trigonal NbSnS3Se (P3m1, trigonal), Pb incorporated on the Sn sublattice (next to 6 S), site fraction 1/6; r2SCAN+D3(BJ); DOS near EF (about ±0.4 eV) 0.362 states/eV per atom
rhombohedral Ca2MnI6 (R-3, rhombohedral), isolated sheet, 1-layer; rVV10; highest spin magnetic moment among all atomic sites 4.540 μB
TiNiP (Pnma), (001) surface, 13.7 Å film; WC; DOS near EF (about ±0.2 eV) 0.892 states/eV per atom
bcc V(111) surface, 3.4 Å slab; DFT (LDA); electron work function 4.5 eV [lab value: V (Im-3m): work function 4.12 eV (thermionic)]
Ge3Se2Te (P21/m), (010) surface, 4.0 Å film; DFT-r2SCAN; E_vac − E_CBM 3.7 eV
monoclinic MgZn3SSe3 (Cm, monoclinic), Sb incorporated on the Mg sublattice, site fraction 1/4; AM05 (remark: doubtful); net spin magnetisation per cell 0.110 μB; highest spin magnetic moment among all atomic sites 0.064 μB
paramontroseite VO2 (Pnma), Ru substituting for V, 25% Ru; DFT-HSE06 (remark: doubtful); net spin magnetisation per cell 1 μB; highest spin magnetic moment among all atomic sites 1.321 μB
orthorhombic ZrAuGa (Pnma, orthorhombic), Si incorporated on the Ga sublattice, site fraction 1/8; DFT-PBEsol; substitution energy -0.3 eV